Relaxed structures from a DFT study of RuF5 adsorbed on Ru/Si-terminated CsCl-type RuSi(110) precovered with 7.2 CH3 per nm²

They can include metastable forms and reference structures, such as a clean host or a free molecule. Learned potentials proposed many of the starting structures, and made any amorphous part.

A slab (C7F5H21Ru33Si32), relaxed in rev-vdW-DF2 with the first 32 atoms held:
98
Lattice="10.1525 0 0 -3.3842 9.5719 0 0 0 22.5" pbc="T T F"
Ru 0.846 1.196 6
Si 3.384 1.196 6
Ru 5.922 1.196 6
Si 8.46 1.196 6
Si 0 3.59 6
Ru 2.538 3.59 6
Si 5.076 3.59 6
Ru 7.614 3.59 6
Ru -0.846 5.982 6
Si 1.692 5.982 6
Ru 4.23 5.982 6
Si 6.768 5.982 6
Si -1.692 8.375 6
Ru 0.846 8.375 6
Si 3.384 8.375 6
Ru 5.922 8.375 6
Si 0 0 8.072
Ru 2.538 0 8.072
Si 5.076 0 8.072
Ru 7.614 0 8.072
Ru -0.846 2.393 8.072
Si 1.692 2.393 8.072
Ru 4.23 2.393 8.072
Si 6.768 2.393 8.072
Si -1.692 4.786 8.072
Ru 0.846 4.786 8.072
Si 3.384 4.786 8.072
Ru 5.922 4.786 8.072
Ru -2.538 7.179 8.072
Si 0 7.179 8.072
Ru 2.538 7.179 8.072
Si 5.076 7.179 8.072
Ru 7.629 3.61 10.028
Ru 0.867 8.368 10.049
Ru 5.942 8.385 10.035
Ru 0.84 1.207 10.102
Ru 2.498 3.574 10.057
Ru -0.887 6.038 10.092
Ru 4.245 5.978 10.054
Si 8.452 1.139 10.249
Si 3.383 1.222 10.176
Ru 5.973 1.189 10.155
Si -0.027 3.574 10.173
Si 5.044 3.595 10.225
Si 1.717 5.918 10.21
Si 6.735 6.017 10.237
Si 3.441 8.319 10.237
Si -1.741 8.393 10.221
Ru 4.164 2.461 12.133
Ru 0.715 4.785 12.146
Si -0.077 7.205 12.116
Si 1.747 9.458 12.075
Ru 2.652 0.021 12.169
Ru 9.204 2.397 12.196
Si 1.668 2.47 12.17
Ru 6.015 4.697 12.202
Si 8.428 4.826 12.169
Ru 2.447 7.111 12.199
Ru 7.548 7.251 12.209
Ru 4.343 9.402 12.219
Si 0.179 0.226 12.575
Si 6.705 2.149 12.552
Si 4.78 6.708 12.715
Si 3.078 4.541 13.085
C -0.259 5.37 14.114
C 5.76 1.758 14.199
H 4.697 2.115 14.211
C 2.93 0.113 14.349
F 0.351 0.321 14.338
H -1.328 5.212 14.337
F -2.469 7.243 14.336
C 2.067 7.388 14.347
Ru 5.938 8.269 14.291
H 5.746 0.694 14.45
C 9.13 2.495 14.377
C 6.327 4.628 14.357
H -0.079 6.399 14.438
F 4.292 9.403 14.377
F 4.689 6.682 14.504
H 1.085 7.829 14.531
H 7.087 3.892 14.615
H 3.974 0.059 14.652
H 2.515 1.054 14.731
H 0.009 2.547 14.745
H 8.617 3.393 14.717
H 8.643 1.621 14.809
H 5.39 4.33 14.826
H 0.295 4.684 14.76
H 6.645 5.585 14.76
H 2.103 6.419 14.844
H 2.831 8.04 14.768
H -1.006 8.851 14.79
H 6.236 2.289 15.032
C 3.035 4.245 14.983
H 3.508 3.284 15.233
H 1.988 4.169 15.309
H 3.518 5.031 15.577
F 5.999 8.297 16.189

A slab (C7F5H21Ru33Si32), relaxed in rev-vdW-DF2 with the first 32 atoms held:
98
Lattice="10.1525 0 0 -3.3842 9.5719 0 0 0 22.5" pbc="T T F"
Ru 0.846 1.196 6
Si 3.384 1.196 6
Ru 5.922 1.196 6
Si 8.46 1.196 6
Si 0 3.59 6
Ru 2.538 3.59 6
Si 5.076 3.59 6
Ru 7.614 3.59 6
Ru -0.846 5.982 6
Si 1.692 5.982 6
Ru 4.23 5.982 6
Si 6.768 5.982 6
Si -1.692 8.375 6
Ru 0.846 8.375 6
Si 3.384 8.375 6
Ru 5.922 8.375 6
Si 0 0 8.072
Ru 2.538 0 8.072
Si 5.076 0 8.072
Ru 7.614 0 8.072
Ru -0.846 2.393 8.072
Si 1.692 2.393 8.072
Ru 4.23 2.393 8.072
Si 6.768 2.393 8.072
Si -1.692 4.786 8.072
Ru 0.846 4.786 8.072
Si 3.384 4.786 8.072
Ru 5.922 4.786 8.072
Ru -2.538 7.179 8.072
Si 0 7.179 8.072
Ru 2.538 7.179 8.072
Si 5.076 7.179 8.072
Ru 2.519 3.57 10.042
Ru 7.6 3.587 10.015
Ru 0.851 8.363 10.04
Ru 5.936 8.391 10.028
Ru 0.834 1.218 10.094
Ru 5.962 1.163 10.143
Ru -0.892 6.009 10.128
Ru 4.255 5.984 10.051
Si 8.447 1.143 10.243
Si 3.397 1.235 10.159
Si -0.047 3.585 10.167
Si 5.071 3.619 10.22
Si 1.722 5.909 10.195
Si 3.436 8.318 10.231
Si -1.747 8.403 10.212
Si 6.76 6.021 10.262
Ru 4.207 2.48 12.118
Ru 0.824 4.694 12.113
Si -0.071 7.271 12.06
Si 1.744 9.452 12.068
Ru 2.654 0.065 12.152
Si 1.708 2.429 12.152
Ru 9.181 2.418 12.184
Ru 6.059 4.739 12.222
Ru 2.417 7.09 12.184
Ru 7.526 7.32 12.213
Ru 4.32 9.406 12.214
Si 6.721 2.187 12.514
Si -1.645 4.956 12.54
Si 0.177 0.279 12.588
Si 4.783 6.743 12.697
Si 3.162 4.559 13.049
C 5.737 1.826 14.146
H 4.658 2.148 14.141
H 0.449 4.985 14.143
C -0.618 5.355 14.148
C 2.96 0.142 14.334
F 0.37 0.352 14.347
C 1.942 7.328 14.329
Ru 5.902 8.328 14.295
H 5.748 0.771 14.433
C 9.05 2.448 14.363
C 6.319 4.723 14.386
H -0.584 6.414 14.414
F -2.501 7.335 14.353
F 4.209 9.395 14.364
F 4.64 6.751 14.486
H 0.93 7.689 14.519
H 4.003 0.044 14.629
H 2.577 1.091 14.727
H 8.368 3.212 14.729
H 7.06 3.986 14.694
H 2.659 8.036 14.749
H 8.704 1.503 14.773
H -0.101 2.671 14.75
H 5.362 4.43 14.819
H 6.625 5.68 14.797
H 2.055 6.368 14.833
H -1.003 8.895 14.769
H 6.17 2.404 14.969
C 3.027 4.263 14.95
H -1.049 4.811 14.995
H 3.492 3.305 15.224
H 1.965 4.18 15.228
H 3.479 5.051 15.567
F 5.935 8.362 16.195

A slab (C7F5H21Ru33Si32), relaxed in rev-vdW-DF2 with the first 32 atoms held:
98
Lattice="10.1525 0 0 -3.3842 9.5719 0 0 0 22.5" pbc="T T F"
Ru 0.846 1.196 6
Si 3.384 1.196 6
Ru 5.922 1.196 6
Si 8.46 1.196 6
Si 0 3.59 6
Ru 2.538 3.59 6
Si 5.076 3.59 6
Ru 7.614 3.59 6
Ru -0.846 5.982 6
Si 1.692 5.982 6
Ru 4.23 5.982 6
Si 6.768 5.982 6
Si -1.692 8.375 6
Ru 0.846 8.375 6
Si 3.384 8.375 6
Ru 5.922 8.375 6
Si 0 0 8.072
Ru 2.538 0 8.072
Si 5.076 0 8.072
Ru 7.614 0 8.072
Ru -0.846 2.393 8.072
Si 1.692 2.393 8.072
Ru 4.23 2.393 8.072
Si 6.768 2.393 8.072
Si -1.692 4.786 8.072
Ru 0.846 4.786 8.072
Si 3.384 4.786 8.072
Ru 5.922 4.786 8.072
Ru -2.538 7.179 8.072
Si 0 7.179 8.072
Ru 2.538 7.179 8.072
Si 5.076 7.179 8.072
Ru 2.509 3.597 10.043
Ru 5.945 8.369 10.035
Ru 0.861 1.217 10.07
Ru 7.635 3.521 10.101
Si 5.04 3.669 10.149
Ru -0.853 5.949 10.071
Ru 4.179 5.985 10.053
Ru 0.819 8.353 10.074
Ru 5.901 1.126 10.213
Si 3.367 1.196 10.181
Si -0.006 3.549 10.189
Si 1.704 6 10.188
Si 6.744 6.056 10.219
Si 8.507 1.124 10.294
Si -1.724 8.398 10.259
Si 3.475 8.376 10.308
Si 6.616 2.525 12.02
Ru 4.116 2.604 12.144
Si -1.618 4.825 12.137
Ru 5.911 4.877 12.092
Ru 2.608 0.033 12.208
Si 1.61 2.298 12.172
Ru 9.303 2.378 12.245
Ru 0.863 4.714 12.162
Si 3.435 4.924 12.217
Ru -2.435 7.136 12.246
Si 0.045 7.173 12.165
Ru 2.488 7.222 12.236
Ru 4.462 9.396 12.297
Si 1.692 9.566 12.397
Si 5.279 7.123 13.102
Si -3.223 9.486 13.136
F 5.388 0.846 13.92
Ru 7.244 1.881 14.131
F 6.807 3.917 14.084
C 3.836 3.328 14.213
C 0.89 4.419 14.32
C -1.866 6.615 14.346
F 9.048 2.605 14.37
C 2.191 7.304 14.399
C -0.381 9.447 14.359
F 4.218 9.532 14.393
H 3.581 4.366 14.481
H -0.786 6.593 14.53
H 1.014 3.375 14.626
H 3.056 2.7 14.652
H 4.817 3.121 14.652
H -0.071 4.753 14.724
H 1.694 5.014 14.749
H 7.861 5.654 14.656
H 1.16 7.097 14.702
H 0.553 8.972 14.653
H 2.996 0.879 14.789
H 2.818 6.511 14.81
H 2.516 8.259 14.817
H -1.178 8.853 14.784
C 0.139 0.25 15.025
C 5.183 6.858 14.988
H -2.284 7.406 14.965
H 0.827 1.078 15.244
H 4.826 5.838 15.195
H 9.307 0.523 15.4
H 6.18 6.92 15.43
H 4.538 7.579 15.499
H -2.916 8.959 15.616
F 6.666 2.06 15.948

A slab (C7F5H21Ru33Si32), relaxed in rev-vdW-DF2 with the first 32 atoms held:
98
Lattice="10.1525 0 0 -3.3842 9.5719 0 0 0 22.5" pbc="T T F"
Ru 0.846 1.196 6
Si 3.384 1.196 6
Ru 5.922 1.196 6
Si 8.46 1.196 6
Si 0 3.59 6
Ru 2.538 3.59 6
Si 5.076 3.59 6
Ru 7.614 3.59 6
Ru -0.846 5.982 6
Si 1.692 5.982 6
Ru 4.23 5.982 6
Si 6.768 5.982 6
Si -1.692 8.375 6
Ru 0.846 8.375 6
Si 3.384 8.375 6
Ru 5.922 8.375 6
Si 0 0 8.072
Ru 2.538 0 8.072
Si 5.076 0 8.072
Ru 7.614 0 8.072
Ru -0.846 2.393 8.072
Si 1.692 2.393 8.072
Ru 4.23 2.393 8.072
Si 6.768 2.393 8.072
Si -1.692 4.786 8.072
Ru 0.846 4.786 8.072
Si 3.384 4.786 8.072
Ru 5.922 4.786 8.072
Ru -2.538 7.179 8.072
Si 0 7.179 8.072
Ru 2.538 7.179 8.072
Si 5.076 7.179 8.072
Ru 5.905 1.18 9.992
Ru 7.646 3.586 9.982
Ru -0.798 5.992 10.036
Ru 0.765 1.146 10.062
Ru 2.473 3.53 10.089
Ru 4.154 5.91 10.136
Ru 5.836 8.277 10.119
Ru 0.826 8.358 10.076
Si 3.399 1.161 10.23
Si 8.401 1.263 10.209
Si 5.097 3.55 10.151
Si -0.035 3.608 10.239
Si 6.822 5.925 10.173
Si 1.692 5.993 10.194
Si -1.674 8.363 10.162
Si 3.346 8.45 10.232
Ru 6.058 4.636 12.037
Si 6.673 9.535 12.036
Ru 7.571 0.132 12.144
Ru 4.33 2.343 12.08
Ru -2.494 7.093 12.064
Si 0.003 7.182 12.143
Ru 2.41 0.016 12.15
Ru -0.855 2.497 12.216
Ru 0.897 4.829 12.21
Ru 2.578 7.304 12.21
Si 3.36 4.923 12.334
Si 5.055 7.195 12.298
Si 1.819 2.524 12.466
Si 4.97 0.022 12.912
Si 6.802 2.38 12.899
Si -1.666 4.893 12.95
C 4.294 4.242 13.88
H 4.185 3.138 14.046
H 5.396 4.44 13.98
C 6.013 7.137 13.974
H 7.137 7.297 13.996
Ru 0.423 1.011 14.15
F 2.088 2.282 14.248
F -1.572 9.104 14.247
F 8.713 0.158 14.261
F -0.775 2.569 14.317
C 1.082 4.938 14.384
C 2.989 7.375 14.361
H 5.841 6.199 14.499
H 5.673 7.976 14.591
H 2.117 4.963 14.716
H 0.606 5.856 14.738
H 3.6 6.538 14.708
H 3.503 8.296 14.655
C 4.539 0.093 14.781
C 6.724 2.32 14.816
H 0.601 4.071 14.831
H 3.876 4.662 14.811
C -1.811 5.176 14.851
H 2.02 7.324 14.861
H 3.944 0.986 15.008
H 0.534 8.798 15.046
H -1.444 6.191 15.073
H 7.166 1.378 15.161
H 5.693 2.381 15.181
H 7.294 5.134 15.168
H 7.302 3.121 15.278
H 5.436 0.086 15.41
H -1.246 4.465 15.46
F 0.426 0.879 16.049

A slab (C7F5H21Ru33Si32), relaxed in rev-vdW-DF2 with the first 32 atoms held:
98
Lattice="10.1525 0 0 -3.3842 9.5719 0 0 0 22.5" pbc="T T F"
Ru 0.846 1.196 6
Si 3.384 1.196 6
Ru 5.922 1.196 6
Si 8.46 1.196 6
Si 0 3.59 6
Ru 2.538 3.59 6
Si 5.076 3.59 6
Ru 7.614 3.59 6
Ru -0.846 5.982 6
Si 1.692 5.982 6
Ru 4.23 5.982 6
Si 6.768 5.982 6
Si -1.692 8.375 6
Ru 0.846 8.375 6
Si 3.384 8.375 6
Ru 5.922 8.375 6
Si 0 0 8.072
Ru 2.538 0 8.072
Si 5.076 0 8.072
Ru 7.614 0 8.072
Ru -0.846 2.393 8.072
Si 1.692 2.393 8.072
Ru 4.23 2.393 8.072
Si 6.768 2.393 8.072
Si -1.692 4.786 8.072
Ru 0.846 4.786 8.072
Si 3.384 4.786 8.072
Ru 5.922 4.786 8.072
Ru -2.538 7.179 8.072
Si 0 7.179 8.072
Ru 2.538 7.179 8.072
Si 5.076 7.179 8.072
Ru 0.829 1.2 10.01
Ru 2.505 3.592 10.044
Ru 4.241 5.998 10.008
Ru 5.917 1.094 10.085
Si 3.365 1.265 10.144
Ru 7.589 3.506 10.144
Ru -0.88 5.939 10.051
Ru 5.94 8.403 10.072
Si 8.444 1.163 10.209
Si 0.028 3.603 10.175
Si 5.064 3.66 10.206
Si 6.73 6.017 10.238
Ru 0.815 8.291 10.191
Si -1.705 8.372 10.19
Si 1.78 6.003 10.275
Si 3.424 8.331 10.289
Si 4.885 0.117 12.07
Ru 2.399 0.186 12.121
Ru 4.234 2.473 12.078
Si -1.629 4.798 12.092
Ru -0.733 2.288 12.158
Si 1.79 2.569 12.188
Ru 0.831 4.84 12.209
Ru 5.838 4.891 12.164
Ru -2.44 7.151 12.217
Si 6.678 9.436 12.182
Ru 7.604 0.032 12.262
Ru 2.761 7.04 12.269
Si 6.947 2.584 12.471
Si 0.054 7.256 12.471
Si 3.427 4.697 13.021
Si 5.298 7.245 13.113
F 4.915 1.403 14.105
C 6.7 3.548 14.141
H 6.088 4.504 14.098
F 0.407 7.8 14.085
Ru 2.178 8.989 14.167
C 2.206 0.578 14.283
C -0.622 1.922 14.307
F 7.313 0.296 14.376
C 0.605 4.776 14.385
C -2.079 6.792 14.354
F 2.708 7.095 14.395
H 1.25 0.181 14.636
H 9.466 0.865 14.587
H 2.262 1.636 14.573
H 7.647 3.86 14.592
H -1.135 6.311 14.6
H 0.317 2.322 14.684
H -0.431 4.548 14.65
H 3.025 0.069 14.788
H 8.698 2.42 14.808
H 6.123 2.91 14.821
H 1.218 3.972 14.792
H 0.915 5.723 14.832
H 7.282 6.158 14.751
H -2.092 7.767 14.847
C 3.579 4.445 14.915
C 5.312 7.511 15.012
H 3.452 3.377 15.156
H 4.577 4.733 15.26
H 6.108 8.223 15.266
H 4.378 7.896 15.419
H 2.858 5.036 15.49
H 5.532 6.572 15.539
F 1.694 9.156 16.011

A slab (C7F5H21Ru33Si32, net moment 2.4 μB), relaxed in rev-vdW-DF2 with the first 32 atoms held:
98
Lattice="10.1525 0 0 -3.3842 9.5719 0 0 0 27.5" pbc="T T F"
Ru 0.846 1.196 6
Si 3.384 1.196 6
Ru 5.922 1.196 6
Si 8.46 1.196 6
Si 0 3.59 6
Ru 2.538 3.59 6
Si 5.076 3.59 6
Ru 7.614 3.59 6
Ru -0.846 5.982 6
Si 1.692 5.982 6
Ru 4.23 5.982 6
Si 6.768 5.982 6
Si -1.692 8.375 6
Ru 0.846 8.375 6
Si 3.384 8.375 6
Ru 5.922 8.375 6
Si 0 0 8.072
Ru 2.538 0 8.072
Si 5.076 0 8.072
Ru 7.614 0 8.072
Ru -0.846 2.393 8.072
Si 1.692 2.393 8.072
Ru 4.23 2.393 8.072
Si 6.768 2.393 8.072
Si -1.692 4.786 8.072
Ru 0.846 4.786 8.072
Si 3.384 4.786 8.072
Ru 5.922 4.786 8.072
Ru -2.538 7.179 8.072
Si 0 7.179 8.072
Ru 2.538 7.179 8.072
Si 5.076 7.179 8.072
Ru 0.843 1.194 10.111
Ru 5.91 1.186 10.065
Ru 2.496 3.62 10.103
Ru 7.64 3.616 10.066
Ru -0.849 6.001 10.118
Ru 4.232 5.972 10.11
Ru 5.961 8.349 10.095
Ru 0.848 8.366 10.11
Si 3.388 1.21 10.181
Si 8.416 1.204 10.212
Si 5.093 3.546 10.215
Si -0.017 3.585 10.232
Si 1.674 5.974 10.23
Si 6.767 5.961 10.228
Si -1.694 8.359 10.227
Si 3.393 8.381 10.175
Ru 4.192 2.394 12.122
Ru 4.234 9.545 12.11
Ru 2.582 0.03 12.202
Si 5.101 0.032 12.171
Ru 9.27 2.331 12.227
Si 1.642 2.372 12.216
Ru 5.889 4.707 12.218
Si 8.395 4.703 12.222
Ru 0.79 4.805 12.242
Si 3.357 4.809 12.207
Si 5.071 7.117 12.201
Si -0.013 7.172 12.209
Ru 2.575 7.219 12.207
Ru 7.607 7.163 12.25
Si -3.355 9.565 12.186
Si 6.702 2.286 12.946
C 2.708 0.279 14.375
C -0.611 2.029 14.401
C 5.498 4.806 14.382
C 0.42 5.09 14.372
C -2.364 7.078 14.418
C 2.82 7.371 14.383
H 9.194 1.045 14.741
H 3.09 1.26 14.675
H 0.433 2.167 14.705
H 4.708 4.118 14.697
H -0.566 4.756 14.71
H 5.226 5.821 14.694
H 0.582 6.114 14.721
H 3.706 7.938 14.704
H 1.706 0.145 14.798
C 6.382 1.813 14.771
H 1.192 4.433 14.793
H 7.629 6.063 14.785
H 2.872 6.363 14.809
H -1.394 7.44 14.766
H 7.001 7.729 14.823
H 1.931 7.89 14.769
H -0.007 9.071 14.763
H 8.94 2.801 14.891
H 6.433 4.529 14.879
H 6.756 0.794 14.968
H 5.303 1.827 14.992
H 6.865 2.493 15.487
F 2.829 3.259 15.494
F 3.632 5.345 16.95
F 4.621 2.75 17.382
Ru 2.993 3.67 17.391
F 1.175 4.09 17.405
F 3.089 3.877 19.248

A slab (C7H21Ru32Si32), relaxed in rev-vdW-DF2 with the first 32 atoms held:
92
Lattice="10.1525 0 0 -3.3842 9.5719 0 0 0 22.5" pbc="T T F"
Ru 0.846 1.196 6
Si 3.384 1.196 6
Ru 5.922 1.196 6
Si 8.46 1.196 6
Si 0 3.59 6
Ru 2.538 3.59 6
Si 5.076 3.59 6
Ru 7.614 3.59 6
Ru -0.846 5.982 6
Si 1.692 5.982 6
Ru 4.23 5.982 6
Si 6.768 5.982 6
Si -1.692 8.375 6
Ru 0.846 8.375 6
Si 3.384 8.375 6
Ru 5.922 8.375 6
Si 0 0 8.072
Ru 2.538 0 8.072
Si 5.076 0 8.072
Ru 7.614 0 8.072
Ru -0.846 2.393 8.072
Si 1.692 2.393 8.072
Ru 4.23 2.393 8.072
Si 6.768 2.393 8.072
Si -1.692 4.786 8.072
Ru 0.846 4.786 8.072
Si 3.384 4.786 8.072
Ru 5.922 4.786 8.072
Ru -2.538 7.179 8.072
Si 0 7.179 8.072
Ru 2.538 7.179 8.072
Si 5.076 7.179 8.072
Ru 7.608 3.591 10.037
Ru 0.85 1.194 10.101
Ru 5.909 1.173 10.061
Ru 2.532 3.577 10.06
Ru -0.83 6.008 10.064
Ru 4.251 6.011 10.056
Ru 0.851 8.371 10.11
Ru 5.93 8.397 10.065
Si 3.403 1.215 10.185
Si 8.415 1.212 10.214
Si -0.044 3.606 10.202
Si 5.085 3.59 10.233
Si 1.709 5.938 10.211
Si 6.793 5.947 10.22
Si -1.701 8.365 10.179
Si 3.386 8.37 10.185
Si 1.694 2.383 12.145
Ru 4.253 2.4 12.127
Ru 0.822 4.758 12.122
Si -0.021 7.17 12.146
Ru 7.597 7.21 12.11
Ru 4.228 9.534 12.119
Si 0.022 0.007 12.178
Ru 2.553 0.007 12.203
Ru 9.287 2.355 12.214
Ru 2.52 7.149 12.221
Si 5.006 7.125 12.17
Si 1.71 9.569 12.164
Ru 5.932 4.826 12.252
Si 8.435 4.692 12.83
Si 6.809 2.45 12.877
Si 3.335 4.745 12.856
C -0.539 1.982 14.385
C 5.837 5.415 14.393
C 2.375 7.387 14.408
C -0.801 9.556 14.398
H 0.528 1.965 14.643
C -1.213 5.198 14.63
H 9.179 1.022 14.695
C 6.456 1.969 14.709
C 2.99 4.209 14.684
H 4.936 5.974 14.67
H 6.683 6.055 14.661
H 1.988 8.376 14.687
H 2.948 0.947 14.781
H 1.918 3.979 14.804
H -0.142 4.976 14.788
H -1.348 6.281 14.788
H 1.702 6.624 14.82
H -0.137 8.76 14.758
H -1.808 9.377 14.796
H 6.835 0.955 14.921
H 5.37 1.962 14.903
H 3.548 3.288 14.923
H 3.366 7.279 14.869
H 9.134 2.775 14.963
H 5.869 4.5 14.997
H 6.93 2.662 15.421
H 8.366 4.666 15.405
H 3.259 4.974 15.423
